Calculated properties

Pd3AuO6 [Cmmm] / r²SCAN / plasma frequency ω$_p$: 2.20 eV / v$_F$,rms: 3.05 ×10⁵ m/s / ρλ: 32.6 ×10⁻¹⁶ Ω m² / smallest principal plasma frequency: 2.00 eV / largest principal plasma frequency: 2.50 eV / product of resistivity and electron mean free path along the most favourable axis: 26.7 ×10⁻¹⁶ Ω m²
monoclinic yttrium thiophosphate [P2$_1$/c, monoclinic] / HSE / calculated E$_g$^dir: 3.16 eV / bandgap calculated with spin–orbit coupling (SOC): 3.16 eV
monoclinic Au$_4$ZnAl [C2/c, monoclinic] / r²SCAN / L*: 89 / a* value: -1 / CIELAB yellow-blue coordinate b*: 1 / CIELAB chroma C*: 1
La3CBr5 [P-1] / r²SCAN+rVV10 / convex hull distance ΔE$_{hull}$: 13 meV atom⁻¹ / cohesive energy E$_c$: 4.98 eV/atom / mass per unit volume: 4.81 g/cm^3